r²SCAN predicts that Ga5Ge2 (space group R3m) has a mass per unit volume of 5.08 g/cm^3, a formation energy with respect to competing phases of 1 meV/atom and an atomisation energy per atom of 3.13 eV atom⁻¹.
r2SCAN+rVV10 predicts that barium carbodiimide (space group R-3c) has a mass per unit volume of 3.77 g/cm^3, a formation energy with respect to competing phases of 76 meV/atom and an atomisation energy per atom of 5.79 eV atom⁻¹. Measurements on BaCN2 (orthorhombic, Pn21a or Pnma) find a density of 3.11 g/cm³ (single crystal, X-ray density, X-ray diffraction).